- near-interface Ga_Hf in an a-HfO2/a-InGaZn4O7 stack, 0.4 Å into the amorphous HfO2 from interface 2, at a site bonded to 7 O: HSE06 hybrid DFT (remark: one site in one model; involves a charge at which the stack's own anions bond to each other; this method missed its lab check) thermodynamic transition level ε(+1/-1) relative to the valence band maximum of amorphous InGaZn4O7 1.58 eV, thermodynamic transition level (+1/-1), energy below the conduction band minimum of amorphous InGaZn4O7 0.89 eV, thermodynamic transition level ε(+1/-1) relative to the valence band maximum of amorphous HfO2 1.59 eV, thermodynamic transition level (+1/-1), energy below the conduction band minimum of amorphous HfO2 3.97 eV